DFT results

Ga in place of one Ir atom 0.8 Å below the Si-terminated IrSi(011) surface, axes b < a < c, Ga relaxes off the site
functional: RPBE on rescaled rev-vdW-DF2 geometries
remark: the same calculation in rev-vdW-DF2 missed its lab check on pure metals
substitutional impurity formation energy (μ_Ga set by gaseous GaH3 minus 3/2 H2, μ_Ir by bulk solid Ir): -0.54 eV

CHCCHCO adsorbed on the Rh (111) facet
functional: rev-vdW-DF2
zero-point energy change on adsorption (ΔZPE): 0.04 eV
sum of net atomic Bader charges over the adsorbate: -0.70 e
ΔΦ (after minus before adsorption) at one adsorbate per 1.01 nm²: -0.31 eV
harmonic ν_max of the adsorbate: 3014 cm⁻¹

gaseous Zr(OMe)4(SMe2)
functional: PBE0-D3(BJ)
r_min(Zr–O), centre to ligand: 1.927 Å
maximum centre–ligand Zr–O bond distance: 1.975 Å
d(Zr-S), centre to ligand: 2.930 Å
IAO charge on the central Zr: 1.56 e
net Bader charge on the Zr center: 2.63 e

alpha-quartz SiO2 (P3_221), carbon–tin complex (C_O–Sn_Si), charge -1, spin 1/2, about C1 symmetry, nucleus: Sn with 3 O at 1.96 Å and 1 C at 2.02 Å, part of the defect, 2.02 Å from the atom with the most spin
functional: HSE
remark: the isotropic part lacks core polarization
isotropic component of the tin-119 hyperfine tensor: 686 MHz
¹¹⁹Sn dipolar hyperfine coupling T (A∥ = a_iso + 2T): -33.3 MHz

gas-phase homolysis In(C3H5) → In + C3H5• (allyl)
functional: CCSD(T)//ωB97X-D3(BJ)
remark: not checked against measurements; a structure keeps a stray imaginary mode
bond dissociation energy at 0 K: 1.91 eV

WSi2, (530) surface, C11b structure, unreconstructed, vicinal to (110)
functional: r2SCAN+rVV10 on rescaled PBEsol geometries
remark: not checked against measurements
WF: 4.65 eV

an isolated pair of neutral He and Ca atoms, lowest electronic state found, relative to the separate atoms
functional: scalar-relativistic LDA
remark: not checked against measurements
E_int at R = 3.25 Å: 0.045 eV
E_int at R = 3.5 Å: 0.019 eV
E_int at R = 3.75 Å: 0.005 eV

clean α-Al2O3(0001), C atom (bonded to H, 2 C and Mg; C-C 1.41 to 1.42 Å, C-Mg 2.46 Å; one of 2 alike) of intact adsorbed MgCp2, adsorbate coverage of 0.73 per nm²
functional: HSE06 ΔSCF on r2SCAN+rVV10 geometries
remark: its lab check passed, but had no case like this; partly dissociated, with a bond stretched by over 18%
C 1s BE (vs. E_vac of the adsorbate-free surface, one-point calibration to experiment): 289.37 eV

amorphous Si3N4 terminated with 4.3 F atoms and 4.3 NH groups per nm², etch step (*N)2SiF2 + HF(g) + HF(g) → (*N)SiF3 + *NH + HF(g) (HF breaking the Si-N back bond, with a second HF as the proton's relay; once the site has reacted with 1 HF), site: Si, initial bonds: F 1.58 Å, F 1.58 Å, N 1.72 Å, N 1.74 Å, bond broken: 1.72 Å, cell area: 1.16 nm²
functional: r2SCAN+rVV10
remark: its edge-sharing tetrahedra may be unusually reactive; one patch of a glass that a learned potential made; one site of one small amorphous model; the surface is metastable, as it has a lower form
ZPE(separated products) − ZPE(separated reactants): 0.12 eV

(01-12) surface of α-AlF3 at its pentacoordinate site, reaction Al(HCOO)3* → Al vacancy + Al(HCOO)3(g) at a top Al atom (originally bonded to 5 F), periodic surface cell, 1.92 nm² in area
functional: r2SCAN+rVV10
remark: not checked against measurements; a state may be metastable
desorption energy (E_des) of the etch product: 5.12 eV

regular Hf-O bond near the a-HfO2/a-InGa3Zn2O8 interface, 3.0 Å into the amorphous HfO2 from interface 1, total charge 0, reaction: Hf-O + H2 → Hf-H + H-O
functional: r2SCAN+rVV10
remark: one path at one site in one model; the products have a lower arrangement; not checked against measurements
ΔEFS vs. neutral site + H2(g): 1.27 eV

Si0.5Ge0.5(100), with OH on each dimer's Si and H on its Ge, on alternate sides of the row, etch step (*Ge)2(*GeH)Si(OH) + HBr(g) → (*Ge)2(*GeH)SiBr + H2O(g) (HBr replacing OH), at the Si that starts bonded to O at 1.66, Ge at 2.39, Ge at 2.39 and Ge at 2.46 Å, whose 1.66 Å bond breaks, 1.22 nm² cell
functional: HSE06-D3(BJ)//r2SCAN+rVV10
remark: r2SCAN+rVV10 missed its lab check on barriers; one random arrangement of the alloy
Ea (from the adsorbed state): 0.61 eV
transition-state energy minus the sum of the isolated reactant energies: 0.14 eV
activation energy of the reverse reaction starting from the adsorbed products: 0.96 eV